tetragonal Rh₄NiY₂P₃ (P4̄m2, tetragonal) was studied in r²SCAN, where its DOS(EF) equals 0.53 per eV per atom.